Calculated properties

When CuKS [Cmcm, No. 63] is calculated with PBEsol, the B0 is 48 GPa.

When CeTeH [P63/mmc] is calculated with PBEsol, the crystal density is 7.284 g/cc, the mean nearest-neighbor separation is 2.626 Å, the unit-cell parameter a is 4.074 Å, the lattice parameter c is 8.525 Å and the average Te-site bond length (12 nearest neighbors) is 3.174 Å.

When CuAg2Co3 [C2/m, No. 12] (in the Co3Ag2Al lattice) is calculated with BEEF-vdW, the electronic density of states near the Fermi level (within about 0.2 eV) is 0.911 states/eV per atom, the spin polarization near EF is -69.02 % and the maximum spin magnetic moment on a single atom is 1.777 μ_B.

When ScYP2 [R-3m, No. 166] is calculated with PBEsol, the electronic density of states near the Fermi level (within about 0.2 eV) is 0.131 states/eV per atom, the isotropic shear modulus μ (Hill approximation) is 63.23 GPa, the E_Hill is 155.9 GPa, the C11 is 177.1 GPa, the C12 is 49.35 GPa and the C13 is 65.64 GPa.

We ran r2SCAN on VBi2SbO8 [I-4, No. 82] (at 10 GPa) and found that its volume change is -6.314 %.

When BaSnSSe [Pmm2] is calculated with PET-MAD-S 1.6 (machine-learned potential), the formation energy from the elements is -1.42 eV/atom.

We ran r2SCAN on AuBa [R-3m, No. 166] (in the BaIr lattice) (remark: doubtful) and found that its electronic density of states near the Fermi level (within about 0.2 eV) is 0.740 states/eV per atom, its ⟨vF⟩ is 2.619 10⁵ m/s, its intraband plasma frequency ωp (isotropic average) is 1.765 eV and its ħω_p,c is 2.095 eV.

When W2Ru3Al [P4/mmm] is calculated with HSE12s+SOC, the cell volume per atom is 14.0 Å3/atom.